Computed values

According to HSE06 on r2SCAN+rVV10 geometries, a substrate-free HfO2 film 6 cation layers thick, cut parallel to the (001) plane of the monoclinic P21/c crystal (bare slab, in-plane cell relaxed, areas from the unrelaxed cell) (remark: not checked against measurements; the k-mesh can miss a band edge) has an IP (average of both sides) of 8.65 eV, a depth of the conduction band minimum below the vacuum level, averaged over both faces of 2.92 eV and a calculated band-gap energy (counting any surface states) of 5.7 eV.